| crystal | symmetry | system | functional | remark | defect formation energy [eV] |
|---|---|---|---|---|---|
| Au3Pd12Mn | P4/mmm | neutral V(Au) (site 2 of 2), 32-atom simulation cell, with respect to the elemental phases | OFR2 | doubtful: it includes the strain energy of another functional's geometry | 1.68 |
| GeSi2 | P-4m2 | neutral Ge(Si) (site 4 of 5), Si-rich case, periodic cell with 48 atoms | r²SCAN | - | -0.03 |
| ordered InP0.5Sb0.5 | Pm | neutral V(P) (site 1 of 3), 24-atom simulation cell, with respect to the elemental phases | r²SCAN | - | 2.24 |
| Cu5Ru | C2/m | neutral V(Ru), Ru-rich case, periodic cell with 30 atoms | MACE-MPA-0 (machine-learned potential) | - | 0.31 |